Formula & Space group & Case & Method & Result & observed \\
\hline
Li2Al2SiS6 & No. 9 & fixed Li2Ga2SiS6 cell & r2SCAN+SOC & theoretical minimum direct energy gap 3.418 eV & - \\
anatase TiO2 & I41/amd & - & revM06 & theoretical minimum direct energy gap 6.135 eV; median of the energy distribution of optical transitions 9.967 eV & smallest direct gap = 3.5 eV (anatase) \\
Pb3SnSe4 & No. 12 & at 2 GPa & DFT-HSE06 & theoretical minimum direct energy gap 0.328 eV & - \\
Li2NbVTe4 & No. 187 & - & DFT-HSE06 & theoretical minimum direct energy gap 0.535 eV & - \\